DFT results

cubic PtCs2H6 (space group Fm-3m) was studied in DFT-r2SCAN, where its CBM effective mass equals 0.96 mₑ.

Within r2SCAN+U, monoclinic PbMo3O14P2 (space group P21/m) is found to have a closest P–O contact distance of 1.52 Å, a closest Mo–O contact distance of 1.68 Å and a closest Pb–O contact distance of 2.49 Å.

Within DFT-r2SCAN, monoclinic RhMgSc3 (space group C2/m) is found to have a V_zz at the Mg nucleus of 0.35 ×10²¹ V/m², a η_Q(Mg) of 0.25, a magnitude of C_Q(Mg) of 1.71 MHz, a Mg NQR frequency ν_NQR (highest line) of 0.506 MHz, a V_zz at the Rh nucleus of -2.31 ×10²¹ V/m² and a η_Q(Rh) of 0.67.

Within DFT-r2SCAN, Sc8Au2C3N3 (space group P-3m1) is found to have a λ_dip (reflectance) of 410 nm and a R at the reflectance dip of 26 %.

tetragonal K10O3Br4 (space group I4/mmm) was studied in r2SCAN+rVV10, where its CBM effective mass equals 0.43 mₑ.

monoclinic LiP (lithium monophosphide) (space group P21/c) was studied in DFT-r2SCAN, where its elastic stiffness C11 equals 79.0 GPa, its elastic stiffness C12 equals 26.4 GPa, its elastic stiffness C13 equals 22.3 GPa, its elastic stiffness C22 equals 90.4 GPa, its elastic stiffness C23 equals 22.3 GPa and its elastic stiffness C33 equals 73.9 GPa.

rhombohedral ScYSeS (space group R3m) was studied in DFT-r2SCAN, where its V_zz at the Y nucleus equals -0.97 ×10²¹ V/m², its η_Q(Y) equals 0.00, its V_zz at the Sc nucleus equals -0.24 ×10²¹ V/m², its η_Q(Sc) equals 0.00, its magnitude of C_Q(Sc) equals 1.27 MHz and its Sc NQR frequency ν_NQR (highest line) equals 0.273 MHz.

Within DFT-r2SCAN, orthorhombic Pd6Ca2SiP (space group Pmmn) is found to have an unscreened free-carrier plasma energy ħω_p of 3.12 eV, a smallest principal value of unscreened ħω_p of 2.74 eV, a lowest plasmon excitation energy of 10.70 eV, a solar absorptance α_s (opaque) of 46 %, a daylight transmission at 10 nm thickness of 33 % and a hyperbolic window width of 0.00 eV.

Within DFT-r2SCAN, triclinic NpRhPr2O8 (space group P-1) is found to have a CBM effective mass of 4.50 mₑ.

Within DFT-r2SCAN, SrAl(PO4)2 (space group P-3m1) is found to have a magnitude of C_Q(Al) of 0.273 MHz, an Al NQR frequency ν_NQR (highest line) of 0.082 MHz, a V_zz at the P nucleus of -1.45 ×10²¹ V/m² and a η_Q(P) of 0.00.

Within r2SCAN+rVV10, tetragonal PdCu2SiTe4 (space group I-42m) is found to have a mean Bader atomic volume of copper of 16.4 Å^3, a mean Bader atomic volume of palladium of 23.6 Å^3, a mean Bader atomic volume of silicon of 17.4 Å^3 and a mean Bader atomic volume of tellurium of 33.0 Å^3.

Within r2SCAN+U, orthorhombic AuNiCuO4 (space group Imma) is found to have a mean Bader atomic volume of copper of 12.5 Å^3, a mean Bader atomic volume of nickel of 8.6 Å^3, a mean Bader atomic volume of gold of 12.7 Å^3 and a mean Bader atomic volume of oxygen of 11.2 Å^3.

Within r2SCAN+rVV10, rhombohedral TaRb3PoSe3 (space group R3m) is found to have a mean Bader effective charge Q_B of Rb of 0.80 e, a mean Bader effective charge Q_B of Ta of 1.74 e, a mean Bader effective charge Q_B of Po of -1.01 e and a mean Bader effective charge Q_B of Se of -1.04 e.

rhombohedral AlGa2Ni4Sc (space group R-3m) was studied in DFT-r2SCAN, where its plasma frequency ω_p equals 5.53 eV, its root-mean-square Fermi velocity equals 5.65 ×10⁵ m/s, its λ × ρ_0 equals 9.33 ×10⁻¹⁶ Ω m², its ω_p,min equals 5.16 eV, its largest principal value of ω_p equals 5.70 eV and its ρλ along the most favorable axis equals 8.74 ×10⁻¹⁶ Ω m².

Within r2SCAN+rVV10, orthorhombic Sn2K2RbCl7 (space group Imm2) is found to have an E_form of -1.7 eV/atom.

orthorhombic Al3Sc4Si (space group Pmm2) was studied in DFT-r2SCAN, where its mean Bader effective charge Q_B of Sc equals 1.44 e, its mean Bader effective charge Q_B of Al equals -1.08 e and its mean Bader effective charge Q_B of Si equals -2.50 e.